{"formula": "alpha-cristobalite SiO2 (101) surface, single silanol coverage 4.9 /nm²", "case": "reaction O-GaMe2* + H2O → O-GaMe(OH)* + CH4 (co-reactant's ligand exchange; following O-H* + GaMe3 → O-GaMe2* + CH4; the grafted Ga is bonded to one O and one OH of the surface), surface supercell of 1.63 nm²", "xc": "rev-vdW-DF2//r2SCAN+rVV10", "remark": "r2SCAN+rVV10 missed its lab check on barriers", "activation barrier relative to the adsorbed state [eV]": 1.15, "transition-state energy relative to the separated reactants [eV]": 0.34, "reverse activation energy from the adsorbed products [eV]": 1.07}